formula  space group  case  method  remark  result
alpha-quartz silica  P3_221, #154  gallium substitutional on silicon paired with a hydrogen interstitial defect, total magnetic moment 1 μB for q = -1 and 0 μB for q = -2, metastable configuration at q = -1  HISS  one charge is never the lowest (negative U); the pair isn't bound at some charges; such values missed their lab check  vertical excitation energy from the defect level to the CBM, initial charge state -2 5.17 eV; vertical optical emission energy, defect to valence band, charge -2 before capture 3.80 eV
deprotonation of [Ru(C3H4N2)(H2O)5]²⁺ in water to give [Ru(C3H4N2)(OH)(H2O)4]⁺ and H⁺  -  ligand, in any protonation state: pyrazole  ωB97M-V/SMD//B3LYP-D4 with 12 explicit outer waters plus a DLPNO-CCSD(T) correction found without them  the same calculation in ωB97M-V/SMD missed its lab check; the method's mean absolute error on like measurements is 1.9 log units  pK_a at 25 °C 8.3
amorphous InGaZnO4 of low density (5.24 g/cm³)  -  O atom (bonded to 2 In and 2 Zn; 3.53 Å from the defect) at interstitial H (charge +1; as a hydroxyl; nearest metals Zn at 2.6 Å, Zn at 2.6 Å, In at 2.8 Å, In at 2.9 Å and Ga at 3.2 Å)  HSE06 on r2SCAN geometries  such values missed their lab check; a learned potential made the glass  ¹⁷O quadrupole coupling constant (C_Q) 3.28 MHz
gaseous AlMeEt  -  name: ethyl(methyl)aluminium  ωB97X-D3(BJ)  -  Hirshfeld charge of the aluminum atom 0.39 e; sum of Hirshfeld atomic charges over the CH3 ligand -0.19 e; Hirshfeld fragment charge of C2H5 -0.19 e; spin population (Hirshfeld) of the aluminum atom 0.76; Hirshfeld spin population on CH₃ 0.11; Hirshfeld ρ_spin(C₂H₅) 0.13
MFM capacitor at V = 0 (film: Pca21 Hf0.5Zr0.5O2 (001), both electrodes: Mo (110))  -  8 cation planes thick, ordered alloy, bcc Mo strained to fit the film, abrupt single-domain model, polarization counted from cubic fluorite, with Ta in place of all the outermost cations and 1/2 O added for each outermost cation at its top interface  RPBE on r2SCAN+rVV10 geometries  not checked against measurements; such voltages were far off in lab checks, mostly with the wrong sign  built-in voltage Vbi (top minus bottom electron barrier, D = 0) 0.08 V
A15 PtNb3  -  r2SCAN lattice parameters and atomic positions  LAK  the lattice has imaginary phonons at 295 K in one or more functionals  ρλ at constant λ 13.4 ×10⁻¹⁶ Ω m²
sodium–niobium neutral-atom pair in isolation  -  most stable electronic state found within the spin-unrestricted approach  scalar-relativistic r2SCAN  -  net number of unpaired spins at a separation of 2.2 Å 6; net number of unpaired spins at a separation of 2.4 Å 6
aqueous conversion of [Zr(C3H2O4)(OH)3(H2O)]⁻ (distorted octahedral, singlet, ligand bound by 2 carboxyl O) to [Zr(C3H2O4)(OH)3]⁻ (trigonal bipyramidal, singlet, ligand bound by 2 carboxyl O)  -  balanced by liquid water; ligand, in any protonation state: malonate  r2SCAN-D4/SMD//B3LYP-D4 with no outer waters  not checked against measurements  ΔG⦵ at 25 °C 15.6 kJ/mol
iridium oxide  P4_2/mnm, #136  -  DFT-PBEsol  not checked against measurements  (ħω_p,a)² 18.1 eV²; ħ²ω_p² (Drude, E ∥ c) 10.7 eV²
F on O's site in amorphous Ga-Zn oxide (Ga:Zn = 2:1)  -  at an O site originally bonded to Ga at 1.84 Å, Ga at 1.86 Å, Ga at 1.87 Å  HSE06 (relaxed in HSE06)  a learned potential made the glass; not checked against measurements; one site in one model  energy change on filling the oxygen vacancy from ½F2 (charge 0 before and +1 after, Fermi level at the conduction band edge, negative if favourable) -3.68 eV; energy change on filling the oxygen vacancy from ½F2 (charge +2 before and +1 after, Fermi level at the conduction band edge, negative if favourable) -5.55 eV
zinc-blende gallium arsenide  -  boron interstitial defect, in the lowest-lying minimum on its diffusion path  DFT-HSE06  a rival form or path lies close; the same calculation in r2SCAN missed its lab check  minimum eigenvalue of the elastic dipole tensor P(q = -1), electron chemical potential at the VBM (positive for a defect that expands the host) -1.5 eV; middle eigenvalue of the elastic dipole tensor, charge state -1, EF at the valence band maximum (positive for lattice expansion) 3.1 eV; maximum eigenvalue of the elastic dipole tensor Pij for q = -1 and EF = E_VBM (positive = expansive) 15.3 eV
bare Ru(0001) as against amorphous HfO2 with 6.7 × 10¹⁴ OH/cm²  -  initial uptake of tetrakis(tert-butoxo)hafnium after the inhibitor acetylacetone (enol) (100 Pa; a full layer wherever it stays), precursor supplied at 10 Pa  transition-state theory on optB88-vdW//r2SCAN+rVV10 (no better than guessing on published processes)  r2SCAN+rVV10 missed its lab check on sticking probabilities; first steps on ideal surfaces, not a film's selectivity; one patch of a glass that a learned potential made; the limits are for a further step that takes 1 s or no time; this approach missed its lab check on selectivity; uptake on HfO2 may be too low  lower bound on the uptake rate on Ru(0001) relative to that on HfO2 at 150 °C, as log10 29.4; lower bound on the uptake rate on Ru(0001) relative to that on HfO2 at 250 °C, as log10 24.6; lower bound on the uptake rate on Ru(0001) relative to that on HfO2 at 350 °C, as log10 21.3; log10(uptake rate on Ru(0001) / uptake rate on HfO2) at 150 °C, upper limit 39.6; log10(uptake rate on Ru(0001) / uptake rate on HfO2) at 250 °C, upper limit 32.8; log10(uptake rate on Ru(0001) / uptake rate on HfO2) at 350 °C, upper limit 28.2
amorphous InGaZnO_x (In/Ga/Zn molar ratio 2/1/1)  -  O atom (bonded to 1 In, 1 Ga and 2 Zn; 2.85 Å from the defect) at an O vacancy holding two H (charge +2; as one H on metal and a hydroxyl; the missing O was bonded to 2 In and 2 Zn; nearest metals Zn at 1.9 Å, In at 2.2 Å, In at 2.2 Å, Zn at 2.6 Å and Zn at 3.5 Å)  DFT-r2SCAN  such values missed their lab check; a learned potential made the glass  ¹⁷O quadrupole coupling constant (C_Q) -2.43 MHz; electric field gradient asymmetry parameter 0.88
beryllium–cadmium neutral-atom pair in isolation  -  lowest-energy state found, zero impact parameter, as a function of c.m. collision energy  scalar-relativistic PBE0  not checked against measurements  distance of closest approach at 1 eV 2.034 angstrom; distance of closest approach at 3 eV 1.741 angstrom; distance of closest approach at 10 eV 1.370 angstrom; distance of closest approach at 30 eV 1.065 angstrom; distance of closest approach at 100 eV 0.791 angstrom; distance of closest approach at 300 eV 0.568 angstrom
dissociation of adsorbed Al(CH3)I2 into adsorbed Al(CH3)I and I on Mo(111)  -  -  rev-vdW-DF2  this method missed its lab check  activation barrier relative to the adsorbed reactant 0.07 eV; transition-state energy relative to the gas-phase reactant -3.97 eV
substitutional Cl on the O site in amorphous Ga-Zn-O (Ga:Zn = 5:1)  -  Ga–O bond distances of 1.83, 1.84 and 1.92 Å at this oxygen site before the defect is introduced  HSE06 (relaxed in HSE06)  a learned potential made the glass; not checked against measurements; one site in one model; the ion has left its site, so it's more like an interstitial near a neutral vacancy  (+/-) transition level below the conduction band -0.18 eV